{"formula": "hexagonal Hf4C2SiSn", "sg": "P-6m2, No. 187", "xc": "MS2", "remark": "doubtful: it includes the strain energy of another functional's geometry", "heat of formation [eV per atom]": -0.8}
{"formula": "monoclinic Al2SSe2", "sg": "Cc, No. 9", "xc": "PET-OMAD-S+D3(BJ) (machine-learned potential)", "mean atomic volume [A^3/atom]": 22}
{"formula": "monoclinic Pt2SnS2Se4", "sg": "Cm, No. 8", "xc": "r2SCAN+D3(BJ)", "⟨dNN⟩ (Sn site, 6-fold coordination) [Å]": 2.628}
{"formula": "orthorhombic LaYSi2", "sg": "Pmc2_1, No. 26", "xc": "SOGGA", "DOS within ~0.2 eV of EF [states/eV per atom]": 0.660}
{"formula": "trigonal V2HfS4Se2", "sg": "P-3m1, No. 164", "case": "at the lattice parameters of TiV2S4Se2", "xc": "r2SCAN+rVV10", "remark": "without LO-TO splitting", "highest Γ-point phonon frequency [1/cm]": 378}
{"formula": "tetragonal Al2PAs", "sg": "P-4m2, No. 115", "case": "uniaxially strained by +2.4% along [001]", "xc": "GGA-PBEsol", "calculated VBM–CBM gap [eV]": 1.0}
{"formula": "monoclinic La2C2N4IBr", "sg": "Pm, No. 6", "xc": "LDA", "remark": "doubtful: it includes the strain energy of another functional's geometry", "mixing enthalpy with respect to P21/m LaCN2Br and P21/m LaCN2I [meV atom⁻¹]": 6.208}
{"formula": "tetragonal W3NbPt4", "sg": "I4/mmm, No. 139", "xc": "LDA", "remark": "doubtful", "DOS within ~0.2 eV of EF [states/eV per atom]": 0.709}
{"formula": "rhombohedral TlYSTe", "sg": "R3m, No. 160", "xc": "HSE", "remark": "without LO-TO splitting", "highest Γ-point phonon frequency [1/cm]": 221}
{"formula": "rhombohedral Hg4SSe3", "sg": "R3m, No. 160", "xc": "r2SCAN0+SOC", "remark": "doubtful: the k-mesh, or the interpolation on it, may be too coarse", "calculated VBM–CBM gap [eV]": 0.5}
{"formula": "cubic InAuTi", "sg": "F-43m, No. 216", "xc": "GGA-PBEsol", "calculated direct gap Eg,dir [eV]": 0.755}
{"formula": "tetragonal AlPdCaSi2", "sg": "I-4m2, No. 119", "xc": "optB88-vdW", "DOS within ~0.2 eV of EF [states/eV per atom]": 0.225, "Hill shear modulus [GPa]": 43.74, "E_Hill [GPa]": 113.0, "c11 [GPa]": 153.2, "c12 [GPa]": 44.50, "c13 [GPa]": 58.49}
{"formula": "Ag2Li2ZrO4", "sg": "C2/m", "xc": "GGA-PBEsol", "CBM effective mass [m_0]": 0.44}
{"formula": "CeSnO4", "sg": "P4/mmm", "case": "-1.5% biaxial strain in the (001) plane", "xc": "HISS", "remark": "without LO-TO splitting", "highest Γ-point phonon frequency [1/cm]": 685}
{"formula": "beta-Cu3Ti", "case": "uniaxially strained by -1% along [100]", "xc": "r²SCAN", "remark": "without LO-TO splitting", "highest Γ-point phonon frequency [1/cm]": 279}
{"formula": "rhombohedral NbZrC", "sg": "R3m, No. 160", "xc": "PET-OMAD-S (machine-learned potential)", "lowest optical phonon frequency at Γ (imaginary shown as negative) [1/cm]": 177.8}